Calculated properties

r²SCAN+SOC gives NaCl-type ORa an energy separation of the spin-split valence bands of 0.00 meV, a valence-band spin-splitting coefficient α of 0.00 eV Å, a SOC-induced conduction-band spin splitting of 0.00 meV and a linear spin-splitting coefficient of the conduction band of 0.00 eV Å. r²SCAN+SOC predicts that C₆H₅ClIN (No. 19) has an energy separation of the spin-split valence bands of 7 meV, a valence-band spin-splitting coefficient α of 0.06 eV Å and a SOC-induced conduction-band spin splitting of 4 meV.